Simulation summary

1. short-circuited NiAl(110)/wurtzite GaN(0001)/NiAl(110) capacitor, 8 cation planes in the film, lattice mismatch taken up by straining the CsCl-type NiAl, sharp-interface monodomain model: r2SCAN+rVV10 (remark: the same calculation in HSE06 missed its lab check; a band edge is near the Fermi level in r2SCAN+rVV10, so carriers may spill into the film; in GaN, electron barriers came out too high and hole barriers too low) electron barrier (interface that the polarization points away from) 0.29 eV, electron barrier (interface that the polarization points toward) 1.15 eV, hole barrier (interface that the polarization points away from) 2.02 eV, hole barrier (interface that the polarization points toward) 1.16 eV